Formula & System & Functional & Remark & Share of the named motion in the band [%] \\
\hline
Q³ α-cristobalite SiO2(101) surface (4.9 SiOH nm⁻²) & band of the rock of CH3 bonded to N (the highest in wavenumber of 3 such; 3 modes per cell) at the reacting site after the step O-SiMe3* + Sn(NMe2)4 → O-Sn(NMe2)3* + SiMe3(NMe2) (earlier: SiMe3(NMe2) binds at O-H and loses NMe2 as HNMe2), 1.6 nm² cell & r²SCAN+rVV10 & the product may have lower forms & 74 \\